Calculated properties

According to Boltzmann equation in PET-MAD, on a structure that the potential relaxed and DFT didn't, Cd3SiO5 in No. 129 (temperature: 300) has a mode-averaged relative phonon linewidth ⟨Γ/ω⟩ (MLFF + BTE, 300 K) of 11.45 %.
At the Boltzmann equation in PET-OMat, on a structure that the potential relaxed and DFT didn't level, kagome-staircase Ni3V2O8 (temperature: 300) shows a mode-averaged relative phonon linewidth ⟨Γ/ω⟩ (MLFF + BTE, 300 K) of 1.64 %, a relative coherence contribution to the lattice thermal conductivity at 300 K (BTE, machine-learned potential) of 4.48 %, a τ_4ph⁻¹/τ_tot⁻¹ for heat-carrying phonons at T = 300 K (machine-learned potential, Boltzmann equation) of 3.5 % and a thermal-conductivity-weighted median phonon mean free path at 300 K from the BTE with a machine-learning interatomic potential of 48.8 nm.
At the Boltzmann equation in PET-MAD, on a structure that the potential relaxed and DFT didn't level, YNiAl4 in No. 63 (temperature: 300) shows a mode-averaged relative phonon linewidth ⟨Γ/ω⟩ (MLFF + BTE, 300 K) of 0.99 %, a relative coherence contribution to the lattice thermal conductivity at 300 K (BTE, machine-learned potential) of 3.24 %, a τ_4ph⁻¹/τ_tot⁻¹ for heat-carrying phonons at T = 300 K (machine-learned potential, Boltzmann equation) of 5.0 % and a thermal-conductivity-weighted median phonon mean free path at 300 K from the BTE with a machine-learning interatomic potential of 31.9 nm.
At the Boltzmann equation in PET-OMat, on a structure that the potential relaxed and DFT didn't level, spinel Ni2GeO4 (temperature: 300) shows a mode-averaged relative phonon linewidth ⟨Γ/ω⟩ (MLFF + BTE, 300 K) of 1.04 %, a relative coherence contribution to the lattice thermal conductivity at 300 K (BTE, machine-learned potential) of 1.78 %, a τ_4ph⁻¹/τ_tot⁻¹ for heat-carrying phonons at T = 300 K (machine-learned potential, Boltzmann equation) of 2.8 % and a thermal-conductivity-weighted median phonon mean free path at 300 K from the BTE with a machine-learning interatomic potential of 122.1 nm.
According to Boltzmann equation in PET-MAD, on a structure that the potential relaxed and DFT didn't, LiYTe2 in R-3m (temperature: 300) has a mode-averaged relative phonon linewidth ⟨Γ/ω⟩ (MLFF + BTE, 300 K) of 16.22 %.
According to Boltzmann equation in PET-OMat, on a structure that the potential relaxed and DFT didn't, monoclinic V2O3 (temperature: 300) has a mode-averaged relative phonon linewidth ⟨Γ/ω⟩ (MLFF + BTE, 300 K) of 1.36 %, a relative coherence contribution to the lattice thermal conductivity at 300 K (BTE, machine-learned potential) of 3.04 %, a τ_4ph⁻¹/τ_tot⁻¹ for heat-carrying phonons at T = 300 K (machine-learned potential, Boltzmann equation) of 4.1 % and a thermal-conductivity-weighted median phonon mean free path at 300 K from the BTE with a machine-learning interatomic potential of 22.4 nm.
At the Boltzmann equation in PET-OMat, on a structure that the potential relaxed and DFT didn't level, Li3Ni4SbO8 in No. 12 (temperature: 300) shows a mode-averaged relative phonon linewidth ⟨Γ/ω⟩ (MLFF + BTE, 300 K) of 7.68 %, a τ_4ph⁻¹/τ_tot⁻¹ for heat-carrying phonons at T = 300 K (machine-learned potential, Boltzmann equation) of 17.0 % and a thermal-conductivity-weighted median phonon mean free path at 300 K from the BTE with a machine-learning interatomic potential of 15.9 nm.
According to Boltzmann equation in PET-OMat, on a structure that the potential relaxed and DFT didn't, Li4Co3Fe(PO4)4 in No. 6 (temperature: 300) has a mode-averaged relative phonon linewidth ⟨Γ/ω⟩ (MLFF + BTE, 300 K) of 6.31 %, a relative coherence contribution to the lattice thermal conductivity at 300 K (BTE, machine-learned potential) of 23.66 %, a τ_4ph⁻¹/τ_tot⁻¹ for heat-carrying phonons at T = 300 K (machine-learned potential, Boltzmann equation) of 10.9 % and a thermal-conductivity-weighted median phonon mean free path at 300 K from the BTE with a machine-learning interatomic potential of 9.0 nm.
According to Boltzmann equation in PET-MAD, on a structure that the potential relaxed and DFT didn't, Sn5Te6 in No. 12 (temperature: 300) has a mode-averaged relative phonon linewidth ⟨Γ/ω⟩ (MLFF + BTE, 300 K) of 3.22 %, a τ_4ph⁻¹/τ_tot⁻¹ for heat-carrying phonons at T = 300 K (machine-learned potential, Boltzmann equation) of 12.0 % and a thermal-conductivity-weighted median phonon mean free path at 300 K from the BTE with a machine-learning interatomic potential of 12.8 nm.
According to Boltzmann equation in PET-MAD, on a structure that the potential relaxed and DFT didn't, Lu2Ti2O7 in No. 227 (temperature: 300) has a mode-averaged relative phonon linewidth ⟨Γ/ω⟩ (MLFF + BTE, 300 K) of 14.35 %.
According to Boltzmann equation in PET-MAD, on a structure that the potential relaxed and DFT didn't, SrO2 in I4/mmm (temperature: 300) has a mode-averaged relative phonon linewidth ⟨Γ/ω⟩ (MLFF + BTE, 300 K) of 40.34 %.
At the Boltzmann equation in PET-MAD, on a structure that the potential relaxed and DFT didn't level, CuGeAsTe in No. 29 (temperature: 300) shows a mode-averaged relative phonon linewidth ⟨Γ/ω⟩ (MLFF + BTE, 300 K) of 1.15 %, a relative coherence contribution to the lattice thermal conductivity at 300 K (BTE, machine-learned potential) of 1.65 %, a τ_4ph⁻¹/τ_tot⁻¹ for heat-carrying phonons at T = 300 K (machine-learned potential, Boltzmann equation) of 11.3 % and a thermal-conductivity-weighted median phonon mean free path at 300 K from the BTE with a machine-learning interatomic potential of 77.3 nm.
According to Boltzmann equation in PET-OMat, on a structure that the potential relaxed and DFT didn't, Ba3Nb2O7 in No. 139 (temperature: 300) has a mode-averaged relative phonon linewidth ⟨Γ/ω⟩ (MLFF + BTE, 300 K) of 2.22 %, a relative coherence contribution to the lattice thermal conductivity at 300 K (BTE, machine-learned potential) of 5.67 %, a τ_4ph⁻¹/τ_tot⁻¹ for heat-carrying phonons at T = 300 K (machine-learned potential, Boltzmann equation) of 8.6 % and a thermal-conductivity-weighted median phonon mean free path at 300 K from the BTE with a machine-learning interatomic potential of 32.2 nm.
At the Boltzmann equation in PET-OMat, on a structure that the potential relaxed and DFT didn't level, Co2V2O7 in No. 14 (temperature: 300) shows a mode-averaged relative phonon linewidth ⟨Γ/ω⟩ (MLFF + BTE, 300 K) of 2.30 %, a relative coherence contribution to the lattice thermal conductivity at 300 K (BTE, machine-learned potential) of 12.78 %, a τ_4ph⁻¹/τ_tot⁻¹ for heat-carrying phonons at T = 300 K (machine-learned potential, Boltzmann equation) of 5.4 % and a thermal-conductivity-weighted median phonon mean free path at 300 K from the BTE with a machine-learning interatomic potential of 34.6 nm.
At the Boltzmann equation in PET-OMat, on a structure that the potential relaxed and DFT didn't level, PbMn2O6 in No. 162 (temperature: 300) shows a mode-averaged relative phonon linewidth ⟨Γ/ω⟩ (MLFF + BTE, 300 K) of 0.90 %, a relative coherence contribution to the lattice thermal conductivity at 300 K (BTE, machine-learned potential) of 2.00 %, a τ_4ph⁻¹/τ_tot⁻¹ for heat-carrying phonons at T = 300 K (machine-learned potential, Boltzmann equation) of 4.0 % and a thermal-conductivity-weighted median phonon mean free path at 300 K from the BTE with a machine-learning interatomic potential of 62.8 nm.
According to Boltzmann equation in PET-OMat, on a structure that the potential relaxed and DFT didn't, Mg30ZnNiO32 in P4/mmm (temperature: 300) has a mode-averaged relative phonon linewidth ⟨Γ/ω⟩ (MLFF + BTE, 300 K) of 0.95 %, a τ_4ph⁻¹/τ_tot⁻¹ for heat-carrying phonons at T = 300 K (machine-learned potential, Boltzmann equation) of 3.7 % and a thermal-conductivity-weighted median phonon mean free path at 300 K from the BTE with a machine-learning interatomic potential of 211.0 nm.